First-principles data

r2SCAN+rVV10 predicts that Sn(NMe2)4 adsorbed on bare Cu(100) (coverage 0.99 per nm², intact) (remark: this method missed its lab check; partly dissociated, with a bond stretched by over 18%; at best metastable, as a reacted form is lower in r2SCAN+rVV10) has an E$_{ad}$ (negative values indicate attraction to the surface) of -2.88 eV.